First-principles data

chalcopyrite zinc tin nitride, (001) face, top layer Sn (out of ZnSn), then 2 N and, on the other side, top layer Zn (out of ZnSn), then 2 N / r2SCAN / surface energy γ̄ (mean of top and bottom surfaces): 2.57 J/m^2 / mean surface stress (fxx + fyy)/2 (tension positive): 0.3 N/m
Mg3SeS2 in Immm, no. 71 / r2SCAN / NN Mg–S separation: 2.59 angstrom / NN Mg–Se separation: 2.65 angstrom
Al2O3 in C2/m, Ga migration by the interstitial mechanism, θ-phase, charge +1 / HSE06 / energy barrier for migration along [0 1 0]: 0.62 eV
CdZn4Te4Se in Imm2, no. 44, (010) face, top layer Zn, then Te, Te, Zn and CdSe / r2SCAN+rVV10 / isotropic surface stress f (tensile positive): 0.0 N/m
ordered Cd0.25Zn0.75Se in P-4m2, no. 115, F_Se, at (x, y, z) = (0, 0.5, 0.14), Wyckoff 2g / r2SCAN+rVV10 with HSE06 band edges (remark: further charges may be stable) / E(+1/−1) - E_VBM: 1.34 eV / E_CBM - E(+1/−1): 0.76 eV
wurtz-stannite Ag2CdGeS4, Pm_Cd / r2SCAN with HSE06 band edges (remark: further charges may be stable; 4f levels left out) / E(+1/0) - E_VBM: 1.73 eV / E_CBM - E(+1/0): 0.03 eV
MgSc2S4 (magnesium scandium sulfide) in Fd-3m, no. 227, Mg_i, defect formation energy minimized over growth conditions / r2SCAN with HSE06 band edges (remark: further charges may be stable) / formation energy E_f of the defect with charge +2 for a Fermi level at the top of the valence band: -2.82 eV / formation energy E_f of the defect with charge +1 for a Fermi level at the top of the valence band: -0.28 eV
Mg2CdO3 in P-3m1, no. 164, Mg_i / DD-RSH-CAM (remark: further charges may be stable) / E(+2/+1) - E_VBM: 3.25 eV / E_CBM - E(+2/+1): 1.75 eV / E(+1/0) - E_VBM: 4.22 eV / E_CBM - E(+1/0): 0.77 eV